DFT results

With r²SCAN+rVV10, we obtain for Mg:HfO2, monoclinic P21/c, with Mg on 3.12% of cation sites, compensating V_O on 1.56% and uncompensated V_O on 1.56% of O sites (fully relaxed, single Hf31MgO62 SQS) an average Bader charge of Mg of 1.77 e, an average Bader charge of Hf of 2.68 e and an average Bader charge of O of -1.37 e.
Calculations on non-polar orthorhombic (Pbcn) HfO2 with Mg on 6.25% of the cation sites and Mo on 6.25% of the cation sites (stress-free, one quasi-random Hf28Mg2Mo2O64 cell) with r²SCAN+rVV10 yield an average Bader charge of Mg of 1.77 e, an average Bader charge of Hf of 2.73 e, an average Bader charge of Mo of 2.90 e and an average Bader charge of O of -1.34 e.